DFT results

gaseous SOF, name: fluorooxosulfur; ωB97M-V//ωB97X-D3(BJ) (remark: not checked against measurements); vertical ionization energy: 10.01 eV; adiabatic IE: 9.74 eV; vertical electron affinity: 0.99 eV; vertical detachment energy of the anion: 1.63 eV
gaseous TaOBr2, name: dibromooxotantalum; ωB97M-V//ωB97X-D3(BJ) (remark: not checked against measurements); vertical ionization energy: 8.98 eV; adiabatic IE: 8.56 eV; vertical electron affinity: 1.93 eV; adiabatic electron affinity: 1.99 eV; vertical detachment energy of the anion: 2.10 eV
gaseous AlMe2(OtBu), name: (tert-butoxo)dimethylaluminium; PBE0-D3(BJ)//ωB97X-D3(BJ) (remark: not checked against measurements); vertical ionization energy: 9.08 eV; adiabatic IE: 8.71 eV
gaseous Rh(acac)(C2H4), name: (acetylacetonato)(ethylene)rhodium; ωB97M-V//ωB97X-D3(BJ) (remark: not checked against measurements); vertical ionization energy: 7.21 eV; adiabatic IE: 7.01 eV; vertical electron affinity: 0.32 eV; adiabatic electron affinity: 1.05 eV; vertical detachment energy of the anion: 1.84 eV
gaseous CoBr(CO)3, name: bromotricarbonylcobalt; PBE0-D3(BJ)//ωB97X-D3(BJ) (remark: not checked against measurements; a ground state's spin is unsure); vertical ionization energy: 8.85 eV; adiabatic IE: 8.48 eV; adiabatic electron affinity: 2.02 eV
gaseous OsO3F, name: fluorotrioxoosmium; CCSD(T)//ωB97X-D3(BJ) (remark: not checked against measurements; a large triples correction); vertical ionization energy: 9.73 eV
gaseous SiCl4(PMe3), name: tetrachloro(trimethylphosphine)silicon; B2GP-PLYP-D3(BJ)//ωB97X-D3(BJ) (remark: not checked against measurements); vertical ionization energy: 9.41 eV; adiabatic ionization energy (AIE) with the cation as a loose complex of fragments: 7.56 eV; adiabatic electron affinity: 0.63 eV; vertical detachment energy of the anion: 1.91 eV
gaseous CoF2(OH), name: difluoro(hydroxo)cobalt; ωB97M-V//ωB97X-D3(BJ) (remark: not checked against measurements); vertical ionization energy: 12.01 eV; vertical electron affinity: 2.85 eV; adiabatic electron affinity: 3.38 eV; vertical detachment energy of the anion: 3.95 eV
gaseous PtF4, name: platinum tetrafluoride; ωB97M-V//ωB97X-D3(BJ) (remark: not checked against measurements); vertical ionization energy: 12.98 eV; adiabatic IE: 12.78 eV; vertical electron affinity: 5.04 eV; adiabatic electron affinity: 5.34 eV; vertical detachment energy of the anion: 5.59 eV
gaseous SiHMeCl, name: chlorohydrido(methyl)silicon; PBE0-D3(BJ)//ωB97X-D3(BJ) (remark: not checked against measurements); vertical ionization energy: 8.35 eV; adiabatic IE: 7.31 eV; vertical electron affinity: 0.77 eV; vertical detachment energy of the anion: 2.16 eV
gaseous W(NtBu)2, name: bis(tert-butylimido)tungsten; ωB97M-V//ωB97X-D3(BJ) (remark: not checked against measurements; spin-contaminated); vertical ionization energy: 6.77 eV; adiabatic IE: 6.71 eV; vertical electron affinity: 1.09 eV; adiabatic electron affinity: 1.32 eV; vertical detachment energy of the anion: 1.56 eV
gaseous SiBr(NMe2), name: bromo(dimethylamido)silicon; B2GP-PLYP-D3(BJ)//ωB97X-D3(BJ) (remark: not checked against measurements); vertical ionization energy: 8.83 eV; adiabatic IE: 8.35 eV; adiabatic electron affinity: 0.38 eV; vertical detachment energy of the anion: 1.26 eV
gaseous InCl3(OMe2), name: trichloro(dimethyl ether)indium; B2GP-PLYP-D3(BJ)//ωB97X-D3(BJ) (remark: not checked against measurements); vertical ionization energy: 11.13 eV; adiabatic IE: 10.08 eV; vertical electron affinity: 0.22 eV; adiabatic electron affinity: 1.50 eV; vertical detachment energy of the anion: 2.70 eV
gaseous MoMeCl, name: chloro(methyl)molybdenum; ωB97M-V//ωB97X-D3(BJ) (remark: not checked against measurements); vertical ionization energy: 8.10 eV; adiabatic IE: 7.97 eV; vertical electron affinity: 0.86 eV; adiabatic electron affinity: 1.48 eV; vertical detachment energy of the anion: 2.28 eV
gaseous CHCl=CHCl, name: (Z)-1,2-dichloroethylene; r²SCAN-D4//ωB97X-D3(BJ) (remark: this method's mean absolute error is over its lab check's limit); vertical ionization energy: 9.47 eV
gaseous Mo(CO)4(PMe3), name: tetracarbonyl(trimethylphosphine)molybdenum; B2GP-PLYP-D3(BJ)//ωB97X-D3(BJ) (remark: not checked against measurements); vertical ionization energy: 7.70 eV; adiabatic IE: 7.46 eV; vertical electron affinity: 1.22 eV; adiabatic electron affinity: 1.41 eV; vertical detachment energy of the anion: 1.66 eV
gaseous CHF2I, name: difluoroiodomethane; ωB97M-V//ωB97X-D3(BJ); vertical ionization energy: 10.10 eV; adiabatic IE: 9.84 eV
gaseous FeS2, name: iron disulfide; r²SCAN-D4//ωB97X-D3(BJ) (remark: not checked against measurements; a ground state's spin is unsure); vertical ionization energy: 9.20 eV; adiabatic ionization energy (AIE) including structural rearrangement of the cation: 7.34 eV; vertical electron affinity: 3.30 eV; adiabatic electron affinity: 3.70 eV
gaseous RuHCl, name: chlorohydridoruthenium; ωB97M-V//ωB97X-D3(BJ) (remark: not checked against measurements; a ground state's spin is unsure); vertical ionization energy: 9.97 eV; adiabatic IE: 8.48 eV; vertical electron affinity: 2.23 eV; adiabatic electron affinity: 2.36 eV
gaseous MoF3Cl3, name: trichlorotrifluoromolybdenum; r²SCAN-D4//ωB97X-D3(BJ) (remark: not checked against measurements); vertical ionization energy: 11.26 eV; adiabatic IE: 10.59 eV; vertical electron affinity: 3.90 eV; adiabatic electron affinity: 4.28 eV; vertical detachment energy of the anion: 4.35 eV
gaseous VH4, name: vanadium tetrahydride; ωB97M-V//ωB97X-D3(BJ) (remark: not checked against measurements); vertical ionization energy: 9.45 eV; adiabatic ionization energy (AIE) including structural rearrangement of the cation: 6.44 eV; vertical electron affinity: 2.24 eV; adiabatic electron affinity: 2.55 eV; vertical detachment energy of the anion: 2.83 eV
gaseous MoHCl3, name: trichlorohydridomolybdenum; CCSD(T)//ωB97X-D3(BJ) (remark: not checked against measurements); vertical ionization energy: 9.01 eV; adiabatic IE: 8.88 eV; vertical electron affinity: 1.74 eV; adiabatic electron affinity: 2.49 eV; vertical detachment energy of the anion: 3.09 eV
gaseous Sn(NHMe)4, name: tetrakis(methylamido)tin; B2GP-PLYP-D3(BJ)//ωB97X-D3(BJ) (remark: not checked against measurements); vertical ionization energy: 8.09 eV; adiabatic IE: 7.51 eV; adiabatic electron affinity: 0.10 eV; vertical detachment energy of the anion: 1.38 eV
gaseous Ti(OiPr), name: isopropoxotitanium; CCSD(T)//ωB97X-D3(BJ) (remark: not checked against measurements; a ground state's spin is unsure); vertical ionization energy: 6.17 eV; adiabatic IE: 5.86 eV; vertical electron affinity: 0.85 eV; adiabatic electron affinity: 0.91 eV